Relaxed structures from a DFT study of these cases:
- bulk polar (Pca21) HfO2; stress-free
- bulk fcc Pt; stress-free
- a shorted capacitor of polar (Pca21) HfO2 (001) between Pt(110) electrodes; 8 cation planes thick, fcc Pt strained to fit the film, abrupt single-domain model

They can include metastable forms, forms that only their symmetry keeps from distorting, and reference structures, such as a clean host or a free molecule. Many lattices were held, and may come from another functional. Learned potentials proposed many of the starting structures, and made any amorphous part.

A periodic stack of film and electrode (48 Hf, 96 O and 56 Pt atoms), relaxed in r2SCAN+rVV10 with its third lattice vector free:
200
Lattice="5.2214 0 0 0 15.0354 0 0.9241 2.182 31.8029" pbc="T T T"
Hf 5.065 5.077 0.03
O 3.329 1.175 0.61
O 0.725 1.842 0.632
O 0.743 6.81 0.627
O 3.38 11.136 0.648
O 0.747 11.801 0.553
O 3.352 6.161 0.732
O 1.384 14.212 1.01
O 3.98 3.73 1.224
O 4.021 8.765 1.213
O 1.416 9.182 1.207
O 3.994 13.77 1.178
O 1.392 4.19 1.256
Hf 0.177 12.775 2.403
Hf 2.773 15.154 2.415
Hf 0.192 2.78 2.493
Hf 2.82 5.143 2.51
Hf 0.211 7.767 2.463
Hf 2.821 10.125 2.481
O 4.536 1.059 3.092
O 1.934 1.803 3.148
O 4.57 11.102 3.139
O 1.951 11.848 3.08
O 4.585 6.075 3.172
O 1.951 6.833 3.175
O 1.225 14.173 3.617
O 3.872 3.731 3.734
O 1.259 4.154 3.742
O 3.876 8.745 3.719
O 1.262 9.174 3.715
O 3.839 13.771 3.672
Hf 2.458 12.803 4.944
Hf 5.06 15.123 4.944
Hf 2.455 2.783 4.996
Hf 5.078 5.103 5.015
Hf 2.462 7.802 5.003
Hf 5.074 10.111 4.99
O 3.313 1.057 5.622
O 0.686 1.81 5.625
O 3.3 11.084 5.615
O 0.699 11.841 5.611
O 3.308 6.074 5.652
O 0.703 6.828 5.665
O 4.003 3.73 6.247
O 1.396 4.15 6.25
O 4.006 8.747 6.241
O 1.393 9.174 6.241
O 4.007 13.75 6.2
O 1.397 14.182 6.178
Hf 5.415 2.771 7.5
Hf 2.806 5.107 7.511
Hf 5.419 7.796 7.512
Hf 2.809 10.123 7.501
Hf 5.418 12.802 7.472
Hf 2.806 15.122 7.473
O 4.566 1.049 8.133
O 1.965 1.815 8.129
O 4.58 11.077 8.126
O 1.963 11.851 8.12
O 4.573 6.067 8.155
O 1.962 6.832 8.157
O 3.871 13.747 8.726
O 1.26 14.182 8.718
O 3.874 3.727 8.755
O 1.261 4.151 8.754
O 3.875 8.743 8.753
O 1.265 9.174 8.757
Hf 2.459 2.775 10.004
Hf 5.072 5.102 10.014
Hf 2.459 7.801 10.017
Hf 5.065 10.12 10.018
Hf 2.456 12.8 9.996
Hf 5.065 15.116 9.995
O 3.293 1.038 10.62
O 0.683 1.823 10.631
O 3.295 6.056 10.644
O 3.277 11.053 10.61
O 0.675 11.865 10.61
O 0.69 6.835 10.651
O 1.381 14.184 11.246
O 4.002 3.72 11.27
O 1.392 4.155 11.267
O 3.994 8.727 11.27
O 1.386 9.172 11.275
O 3.997 13.74 11.252
Hf 5.433 2.768 12.507
Hf 2.817 5.111 12.506
Hf 5.424 7.791 12.518
Hf 2.814 10.127 12.523
Hf 5.43 12.793 12.514
Hf 2.806 15.129 12.493
O 4.644 10.992 13.013
O 4.608 1.011 13.069
O 2.005 1.865 13.107
O 4.608 6.023 13.104
O 1.996 6.858 13.126
O 2.013 11.902 13.051
O 3.896 3.712 13.802
O 1.284 4.181 13.79
O 3.904 8.703 13.798
O 1.288 9.177 13.796
O 3.875 13.74 13.775
O 1.296 14.211 13.769
Hf 2.431 2.835 15.02
Hf 5.05 5.098 14.999
Hf 2.444 7.793 15.019
Hf 5.06 10.143 14.969
Hf 2.421 12.813 15.033
Hf 5.046 15.115 14.958
O 3.191 10.951 15.293
O 0.515 12.016 15.314
O 0.617 1.902 15.458
O 3.237 5.991 15.523
O 0.588 6.916 15.485
O 3.263 16.09 15.482
O 3.897 8.726 16.348
O 1.308 9.239 16.341
O 3.956 13.764 16.305
O 1.3 14.323 16.299
O 3.942 3.731 16.375
O 1.301 4.233 16.365
Hf 2.795 10.312 17.308
O 2.134 12.171 17.292
Hf 5.409 2.644 17.392
Hf 5.386 7.756 17.378
Hf 5.467 12.806 17.393
Hf 2.808 15.256 17.38
Hf 2.83 5.146 17.503
O 4.72 10.956 17.59
O 2.037 6.975 17.663
O 2.108 2.085 17.76
O 4.709 15.841 17.826
O 4.617 5.98 17.959
Pt 4.904 9.86 19.435
Pt 2.096 3.467 19.514
Pt 4.656 14.35 19.48
Pt 1.994 7.567 19.659
Pt 4.682 3.334 19.839
Pt 2.023 14.401 19.763
Pt 4.591 7.116 19.918
Pt 2.244 10.361 19.871
Pt 0.69 12.355 20.835
Pt 3.335 12.478 21.022
Pt 0.752 16.377 21.039
Pt 3.357 16.364 21.032
Pt 0.742 5.166 21.236
Pt 3.308 5.156 21.222
Pt 0.694 8.75 21.63
Pt 3.335 8.717 21.673
Pt 4.692 14.388 22.5
Pt 2.069 14.532 22.616
Pt 4.637 3.086 22.725
Pt 2.026 3.156 22.676
Pt 2.022 10.824 22.784
Pt 4.631 10.858 22.787
Pt 4.621 6.72 23.044
Pt 2.005 6.78 23.052
Pt 0.74 12.747 24.221
Pt 3.349 12.732 24.232
Pt 0.745 16.276 24.247
Pt 3.365 16.251 24.208
Pt 0.729 4.797 24.447
Pt 3.334 8.859 24.416
Pt 0.726 8.961 24.365
Pt 3.337 4.781 24.455
Pt 4.593 2.913 25.935
Pt 4.746 6.7 25.868
Pt 4.649 10.95 25.878
Pt 2.047 11.01 25.888
Pt 4.654 14.449 25.894
Pt 2.037 14.467 25.856
Pt 1.983 3.028 25.99
Pt 2.133 6.649 25.953
Pt 3.404 8.713 27.039
Pt 0.785 8.772 27.003
Pt 3.304 16.17 27.491
Pt 5.909 16.215 27.512
Pt 3.335 12.731 27.62
Pt 5.959 12.714 27.638
O 4.249 4.191 27.837
Pt 2.255 4.825 27.875
Pt 5.242 5.894 28.272
Pt 4.641 10.528 28.649
Pt 2.023 10.459 28.673
Pt 1.769 7.713 29.179
Pt 4.703 14.431 29.224
Pt 1.913 2.618 29.338
Pt 4.485 2.8 29.255
Pt 2.073 14.625 29.272
Pt 4.333 8.095 29.508
O 4.561 6.262 30.524
O 4.597 16.248 30.523
O 1.961 6.151 30.569
O 2.067 11.167 30.55
O 4.655 11.193 30.557
Hf 3.338 5.128 31.739
Hf 3.418 10.048 31.745
Hf 6.016 12.204 31.729
Hf 3.419 14.942 31.747
Hf 5.923 2.361 31.793
